Be1 Cd3 Se1 Te3 (R3m) | r2SCAN | directionally averaged hole effective mass (harmonic mean) 0.259 m_e
B1 Ba1 La1 S4 (C2/m) | PBEsol (remark: without LO-TO splitting) | ω_max(Γ) 859 1/cm
Hg2 In2 Sr1 (I4/mmm), with the lattice vectors of SrHg2Al2 | PBEsol | DOS within ~0.2 eV of E_F 0.320 states/eV per atom
ordered TiS1.25Te0.75 (P3m1) | r²SCAN+D3(BJ) | DOS within ~0.4 eV of E_F 0.468 states/eV per atom | Hill shear modulus 19.82 GPa | E_Hill 50.29 GPa | elastic stiffness constant C11 110.9 GPa | elastic stiffness constant C12 29.19 GPa | elastic stiffness constant C13 11.73 GPa
Ba1 F6 W1 (Fm-3m), +2% strain applied along the [001] axis | PBEsol | computed E_gap 0.00 eV
K2CaMgAs2 (P-4m2) | HISS | computed E_gap 2.16 eV
Bi2 Cd1 K2 Sn1 (P3m1), with the lattice vectors of K2PbSnBi2 | HSE06 (remark: without LO-TO splitting) | ω_max(Γ) 167 1/cm
CrB-type NbB | SevenNet-0 (machine-learned potential) (remark: without LO-TO splitting) | ω_max(Γ) 582 1/cm
Al1 Pd8 (I4/mmm) | r2SCAN | lattice parameter a 8.271 angstrom | c-axis length 3.869 angstrom | density ρ 11.02 g/cm^3 | ⟨d_NN⟩ 2.716 angstrom
Al3 C1 W8 (P422) | LDA (remark: doubtful: it includes the strain energy of another functional's geometry) | formation energy per atom 0.30 eV per atom
H1 I2 Nd1 (P6_3/mmc), with the lattice vectors of LaHI2 | r²SCAN+D3(BJ) (remark: doubtful) | computed E_gap 1.00 eV
Ba2 F1 Lu1 O3 (P4/nmm) | SevenNet-l3i5+D3(BJ) (machine-learned potential) | bulk modulus B_0 81 GPa